Calculated properties

Crystal, Space group, Case, Functional, PBEsol band gap [eV]
In3SnO6, "R-3, #148", compare: mixture, DFT (PBEsol), 0.00